First-principles data

[r2SCAN] monoclinic HfO2 [P21/c], interstitial Ti, net spin 0 μB at charge 0 and 1 μB at charge -1 (remark: the spin is unsure; a lower electronic state was found; the host also self-traps holes; such energies were too low in their lab check): vertical emission energy if radiative (hole capture at charge -1) = 3.50 eV